formula & case & method & remark & shortest Ru–H bond length [Å] & longest Ru-H bond distance [Å] & shortest Ru–Ru bond length [Å] & upper end of the Ru–Ru bond-length range [Å] & bond length between surface Ru and adsorbate O [Å] \\
\hline
Ru(0001), with a full layer of H in fcc hollows & surface Ru atom (bonded to 2 H and 9 Ru, and to O of the adsorbate; level with the adsorbate-free surface's top heavy atom; one of 3 alike) beside intact adsorbed O2, coverage 0.99 per nm² & r2SCAN+rVV10 & at best metastable, as a reacted form is lower; a bond of the surface opens & 1.87 & 1.88 & 2.56 & 2.76 & 2.11 \\